DFT results

[ωB97M-V without VV10//ωB97X-D3(BJ)] gaseous GaMe2(OH), name: hydroxodimethylgallium: dipole moment = 1.92 D
[scalar-relativistic r2SCAN] an isolated pair of neutral Ni and As atoms, lowest electronic state found, positive if the As end is positive: dipole moment (1.2 Å apart) = -0.02 D, dipole moment (1.3 Å apart) = -0.51 D, dipole moment (1.4 Å apart) = -0.63 D, dipole moment (1.5 Å apart) = -0.96 D, dipole moment (1.6 Å apart) = -1.23 D, dipole moment (1.8 Å apart) = -1.64 D
[scalar-relativistic r2SCAN] nickel–rubidium neutral-atom pair in isolation, lowest-lying state found, taken as positive with the positive pole at Rb: dipole moment (2 Å apart) = 6.08 D, dipole moment (2.2 Å apart) = 6.42 D, dipole moment (2.4 Å apart) = 6.82 D
[ωB97M-V without VV10//ωB97X-D3(BJ)] gaseous GaCl2(NSi2H6), name: dichloro(disilylamido)gallium: dipole moment = 1.22 D
[PBE0-D3(BJ)] gaseous Sr(EtCp)2: dipole moment = 1.60 D, HOMO energy = -5.81 eV, computed HOMO-LUMO gap = 5.20 eV, zero-point energy = 729.2 kJ/mol, standard entropy at 298 K = 543 J/(mol K), harmonic wavenumber of the strongest infrared band = 762 cm-1
[PBE0-D3(BJ)] gaseous CdCl: dipole moment = 3.52 D, HOMO energy = -6.51 eV, computed HOMO-LUMO gap = 2.74 eV, zero-point energy = 1.9 kJ/mol, standard entropy at 298 K = 253 J/(mol K), harmonic wavenumber of the strongest infrared band = 314 cm-1
[scalar-relativistic r2SCAN] calcium–iodine neutral-atom pair in isolation, lowest-lying state found, taken as positive with the positive pole at I: dipole moment (0.6 Å apart) = -3.77 D, dipole moment (0.7 Å apart) = -2.00 D, dipole moment (0.8 Å apart) = -2.52 D, dipole moment (0.9 Å apart) = -2.80 D, dipole moment (1 Å apart) = -2.76 D, dipole moment (1.1 Å apart) = -0.20 D
[scalar-relativistic r2SCAN] aluminum–mercury neutral-atom pair in isolation, lowest-lying state found, taken as positive with the positive pole at Hg: dipole moment (2 Å apart) = 0.62 D, dipole moment (2.2 Å apart) = 0.60 D, dipole moment (2.4 Å apart) = 0.57 D, dipole moment (2.6 Å apart) = 0.54 D
[scalar-relativistic r2SCAN] sodium–technetium neutral-atom pair in isolation, lowest-lying state found, taken as positive with the positive pole at Tc: dipole moment (0.5 Å apart) = 0.83 D, dipole moment (0.6 Å apart) = 1.69 D, dipole moment (0.7 Å apart) = 1.29 D, dipole moment (0.8 Å apart) = -0.44 D, dipole moment (0.9 Å apart) = -1.60 D, dipole moment (1 Å apart) = -1.70 D
[ωB97M-V without VV10//ωB97X-D3(BJ)] gaseous BMe3(NH3), name: amminetrimethylboron: dipole moment = 4.53 D
[ωB97X-D3(BJ)] gaseous NiCl: dipole moment = 5.60 D
[scalar-relativistic r2SCAN] hydrogen–krypton neutral-atom pair in isolation, lowest-lying state found, taken as positive with the positive pole at Kr: dipole moment (2 Å apart) = 0.84 D, dipole moment (2.2 Å apart) = 0.61 D, dipole moment (2.4 Å apart) = 0.41 D, dipole moment (2.6 Å apart) = 0.26 D
[scalar-relativistic r2SCAN] germanium–platinum neutral-atom pair in isolation, lowest-lying state found, taken as positive with the positive pole at Pt: dipole moment (0.35 Å apart) = -0.12 D, dipole moment (0.4 Å apart) = 0.31 D, dipole moment (0.45 Å apart) = -2.84 D, dipole moment (0.5 Å apart) = -4.52 D, dipole moment (0.6 Å apart) = -3.62 D, dipole moment (0.7 Å apart) = -2.84 D
[PBE0-D3(BJ)] gaseous GaMeCl2: dipole moment = 2.87 D, HOMO energy = -8.81 eV, computed HOMO-LUMO gap = 7.60 eV, zero-point energy = 101.0 kJ/mol, standard entropy at 298 K = 350 J/(mol K), harmonic wavenumber of the strongest infrared band = 429 cm-1
[PBE0-D3(BJ)] gaseous GaMe2(OAc): dipole moment = 0.63 D, HOMO energy = -7.80 eV, computed HOMO-LUMO gap = 7.51 eV, zero-point energy = 324.2 kJ/mol, standard entropy at 298 K = 425 J/(mol K), harmonic wavenumber of the strongest infrared band = 1534 cm-1
[scalar-relativistic r2SCAN] copper–tungsten neutral-atom pair in isolation, lowest-lying state found, taken as positive with the positive pole at W: dipole moment (1.4 Å apart) = 1.97 D, dipole moment (1.5 Å apart) = 1.82 D, dipole moment (1.6 Å apart) = 1.58 D, dipole moment (1.8 Å apart) = 1.06 D, dipole moment (2 Å apart) = 0.69 D, dipole moment (2.2 Å apart) = 0.54 D